First-principles data

PBEsol run on Ba2NCl (No. 166), tellurium on the chlorine site, 1 in 7 finished: total spin magnetic moment of the cell = 1 μB, maximum site-projected spin moment = 0.138 μB
r2SCAN run on KFeO2 (I-42d), Mn substituting for Fe, 1 in 8 finished: total spin magnetic moment of the cell = 1 μB, maximum site-projected spin moment = 3.670 μB